Simulation summary

Ir thermal ALD on Ir(111) with Ir(C2H4)2(acac) as precursor and CH3CH(CH3)OH as co-reactant, doses: 10 Pa for 2 s then 100 Pa for 10 s, with 5 s purges, acac: acetylacetonate | a mean-field microkinetic model on rev-vdW-DF2 (worse than guessing on published processes) (remark: this model missed its lab check; the model has no sink for the precursor's carbon, so any that stays limits growth; no growth of Ir, with solid C favoured; that may be false, as this functional puts deposition too far uphill; not yet steady) | net areal density of Ir atoms added per cycle at 100 °C 0.00 atoms/nm²
ABC-type thermal ALD of IrSi (A = Ir(CH2CHCH2)(CO)3, B = Si2Cl6, C = H2) on Si-terminated IrSi(011) (cell axes b < a < c), doses: 10 Pa for 2 s then 100 Pa for 10 s then 100 Pa for 10 s, with 5 s purges | a mean-field microkinetic model on optB88-vdW//rev-vdW-DF2 (worse than guessing on published processes) (remark: this model missed its lab check; growth from the precursor alone may be false; the model has no sink for the precursor's carbon, so any that stays limits growth; unlimited, CVD-like growth from an endless supply of gas, off the film's composition, with solid C favoured) | net areal density of Ir atoms added per cycle at 300 °C 17 atoms/nm² | net areal density of Si atoms added per cycle at 300 °C 0.64 atoms/nm² | net areal density of Ir atoms added per cycle at 400 °C 640 atoms/nm² | net areal density of Si atoms added per cycle at 400 °C 1.7 atoms/nm²